Calculated properties

We ran r2SCAN on Ba2AmZrO6 in P4/mmm and found that its effective hole mass parallel to the ab plane is 0.70 m_e.
We ran r2SCAN on Rb<sub>3</sub>Sr<sub>2</sub>RuO<sub>6</sub> in #12 and found that its m<sub>h</sub>* along a is 3.3 m_e.
When PbS3 in P21/m is calculated with r2SCAN+rVV10, the m<sub>h</sub> at 6° to [001] is 0.15 m_e, the hole mass along the b-axis is 0.39 m_e and the hole eff. mass (6° from bc-plane normal) is 1.9 m_e.
We ran r2SCAN+rVV10 on PbBiS<sub>2</sub>F in #129 and found that its effective hole mass parallel to the ab plane is 0.18 m_e and its effective mass of holes in the c direction is 5.6 m_e.
When AuF3 in R-3c is calculated with r2SCAN, the effective hole mass parallel to the ab plane is 0.27 m_e and the effective mass of holes in the c direction is 0.36 m_e.
We ran r2SCAN on SrYAgS<sub>3</sub> in #62 and found that its hole mass along the b-axis is 0.46 m_e, its effective mass of holes in the c direction is 2.9 m_e and its m<sub>h</sub>* along a is 3.3 m_e.
When K<sub>3</sub>Er<sub>3</sub>ZrSe<sub>8</sub> in #166 is calculated with r2SCAN+rVV10, the effective hole mass parallel to the ab plane is 0.45 m_e and the effective mass of holes in the c direction is 6.6 m_e.
When monoclinic potassium scandium uranium sulfide (K₂Sc₂US₆) in C2/m is calculated with r2SCAN+rVV10, the hole mass along the b-axis is 13 m_e and the m<sub>h</sub>* along a is 18 m_e.
We ran r2SCAN on 6H-perovskite Ba<sub>3</sub>GdRu<sub>2</sub>O<sub>9</sub> and found that its effective hole mass parallel to the ab plane is 9.3 m_e and its effective mass of holes in the c direction is 14 m_e.
We ran r2SCAN on Ca<sub>6</sub>Au<sub>2</sub>N<sub>3</sub>Cl in #164 and found that its effective hole mass parallel to the ab plane is 4.8 m_e.
When Ca<sub>10</sub>(PO<sub>4</sub>)<sub>6</sub>S in #147 is calculated with r2SCAN, the effective hole mass parallel to the ab plane is 12 m_e.
When Rb<sub>3</sub>PaO<sub>4</sub> in #65 is calculated with r2SCAN, the hole mass along the b-axis is 1.4 m_e, the m<sub>h</sub>* along a is 5.4 m_e and the effective mass of holes in the c direction is 5.5 m_e.
We ran r2SCAN+U+rVV10 on MnAl<sub>2</sub>I<sub>6</sub>Cl<sub>2</sub> in #12 and found that its hole mass 18° off [10−1] is 1.3 m_e, its hole mass along the b-axis is 2.5 m_e and its hole mass 20° off [101] is 8.6 m_e.
We ran r2SCAN+rVV10 on Hg<sub>3</sub>HfTe<sub>2</sub>F<sub>6</sub> in #164 and found that its effective hole mass parallel to the ab plane is 2.4 m_e and its effective mass of holes in the c direction is 0.76 m_e.
When VOF<sub>2</sub> in #9 is calculated with r2SCAN+U, the effective mass of holes in the c direction is 6.8 m_e and the hole mass along the b-axis is 18 m_e.
We ran r2SCAN on SmAlO<sub>3</sub> in #62 and found that its m<sub>h</sub>* along a is 1.9 m_e, its effective mass of holes in the c direction is 2.3 m_e and its hole mass along the b-axis is 2.4 m_e.
When Li<sub>6</sub>PS<sub>5</sub>I in #9 is calculated with r2SCAN, the effective mass of holes in the c direction is 1.7 m_e, the m<sub>h</sub>* (⊥ bc plane) is 2.8 m_e and the hole mass along the b-axis is 3.3 m_e.
When Ge-fresnoite (Ba<sub>2</sub>TiGe<sub>2</sub>O<sub>8</sub>) in #100 is calculated with r2SCAN, the effective hole mass parallel to the ab plane is 3.1 m_e.
When C12H12CdI2N2 in C2/c is calculated with r2SCAN+rVV10, the hole mass along the b-axis is 0.79 m_e and the m*<sub>h</sub> (∥ [101]) is 10 m_e.
We ran r2SCAN on pyrargyrite (Ag<sub>3</sub>SbS<sub>3</sub>) in #161 and found that its effective hole mass parallel to the ab plane is 0.44 m_e and its effective mass of holes in the c direction is 0.94 m_e.
When NpBrCl4 in P-1 is calculated with r2SCAN+rVV10, the valence-band hole effective mass at an angle of 8° to the reciprocal axis c* is 3.6 m_e, the hole effective mass at 24° from the b axis is 7.9 m_e and the valence-band hole effective mass at an angle of 3° to a is 22 m_e.
When MoN2 in P63/mmc is calculated with r2SCAN, the effective hole mass parallel to the ab plane is 0.53 m_e and the effective mass of holes in the c direction is 0.47 m_e.
We ran r2SCAN+rVV10 on Ge<sub>2</sub>SeS in #26 and found that its effective mass of holes in the c direction is 0.77 m_e, its m<sub>h</sub>* along a is 1.2 m_e and its hole mass along the b-axis is 1.2 m_e.
When Rb<sub>2</sub>NaFeO<sub>3</sub> in #67 is calculated with r2SCAN+U, the m<sub>h</sub>* along a is 27 m_e, the effective mass of holes in the c direction is 27 m_e and the hole mass along the b-axis is 29 m_e.